First-principles data

Task: estimate the HSE result for the (001) surface of SrBi2Ta2O9 (I4/mmm) (ending in SrO over 2 O, from the bulk band edges).
Answer: IP 4.83 eV

Q: What does r²SCAN give for the (103) surface of CaRu2As2 (I4/mmm) (ending in Ru over As)?
A: The direction-averaged surface stress (tensile positive) is 0.9 N/m.

Task: estimate the r2SCAN with HSE06 band edges result for V(O) in 3R-CuScO2 (in the growth that favours it most) (remark: further charges may be stable).
Answer: defect formation energy with EF halfway between the VBM and CBM 4.07 eV

Task: estimate the r2SCAN with HSE06 band edges result for interstitial As in MgCuAs (P4/nmm) (remark: further charges may be stable).
Answer: (0/-) defect level above the top of the valence band 0.01 eV and (0/-) defect level below the bottom of the conduction band 0.22 eV

Q: What does r2SCAN+rVV10 with HSE06 band edges give for S(Si) in Ac3Si2S8I (C2/c, monoclinic) (remark: further charges may be stable)?
A: The ZPL of the conduction-band-to-defect transition (initial charge state -1) is 2.06 eV, the lattice relaxation energy for electron capture by the -1 charge state is 0.82 eV, the avg. phonon energy (e⁻ capture at q = -1) is 29 meV, the lower limit of the Huang-Rhys parameter for electron capture at q = -1 is 28.2, the classical barrier for electron capture by multiphonon emission at a center of charge -1 is 0.47 eV and the emission peak energy for radiative electron capture in charge state -1 is 1.24 eV.

Task: estimate the HSE result for N(Se) in ordered Mg0.125Zn0.875Se (F-43m, cubic) (site 16e at 0.13 0.13 0.13) (remark: further charges may be stable).
Answer: (0/-) defect level above the top of the valence band 0.13 eV and (0/-) defect level below the bottom of the conduction band 2.36 eV

Task: estimate the r2SCAN+rVV10 with HSE06 band edges result for V(Te) in BiSb3Te6 (P21/m, monoclinic) (site 2e at 0.57 0.25 0.89, in the growth that favours it most) (remark: further charges may be stable).
Answer: E_form at the VBM (q = +2) 0.84 eV, E_form at the VBM (q = +1) 1.20 eV and E_form at the VBM (q = 0) 1.47 eV

Q: What does r²SCAN give for a (21-34)-oriented surface of Y6TeO12 (R-3, rhombohedral) (Y2O3-terminated, with Y2TeO6 beneath)?
A: The occupied surface-state energy relative to the VBM is 1.11 eV, the lowest empty surface level below the bottom of the conduction band is 1.20 eV and the direction-averaged surface stress (tensile positive) is 0.6 N/m.

Task: estimate the r2SCAN with HSE06 band edges result for V(N) in CaCN2 (R-3m, rhombohedral).
Answer: (+/0) defect level above the top of the valence band 3.68 eV, (+/0) defect level below the bottom of the conduction band 1.13 eV, (0/-) defect level above the top of the valence band 4.29 eV and (0/-) defect level below the bottom of the conduction band 0.53 eV

Q: What does HSE give for Zn on Ga's site next to a vacancy of O in beta-Ga2O3 (C2/m) (remark: shallow levels aren't counted)?
A: The maximum stable charge is 1 e and the lowest stable q is -1 e.

Task: estimate the r2SCAN+rVV10 result for a (001)-oriented surface of CuTiSn2S5 (Cmc21, orthorhombic) (SnS-terminated, with S beneath).
Answer: E_vac − EF 5.21 eV

Q: What does HSE give for V(Si) in Ba5Si2N6 (P212121, orthorhombic) (site 4a at 0.19 0.38 0.15)?
A: The (4+/2+) defect level above the top of the valence band is 0.46 eV and the (4+/2+) defect level below the bottom of the conduction band is 2.01 eV.

Q: What does r²SCAN give for neutral V(Sc) in antiperovskite Sc3InN (Sc-rich)?
A: The unrelaxed defect formation energy is 2.68 eV and the net magnetic moment change Δμ is 0.0 μ_B.

Q: What does r2SCAN+rVV10 give for BiCdI (P21/m, monoclinic)?
A: The layer exfoliation energy is 17.9 meV/Å^2, the exfoliation energy E_exf is 125 meV atom⁻¹, the depth of the monolayer valence band maximum below the vacuum level is 5.15 eV and the electron affinity of the monolayer is 3.13 eV.

Q: What does r²SCAN give for the Ge(Y)-Ge(Y) complex in C-type Y2O3?
A: The relative energy of the most stable configuration found at 5.31 Å separation (q = +2, closest pair set to zero) is 0.70 eV and the relative energy of the most stable configuration found at 5.35 Å separation (q = +2, closest pair set to zero) is 0.51 eV.

Q: What does r2SCAN with HSE06 band edges give for Se(Zn) in ordered ZnSe0.25S0.75 (P-43m, cubic)?
A: The unpaired-spin count for q = +2 is 0.00, the unpaired-spin count for q = +1 is 1, the unpaired-spin count for q = 0 is 0.00, the unpaired-spin count for q = -1 is 1 and the unpaired-spin count for q = -2 is 0.00.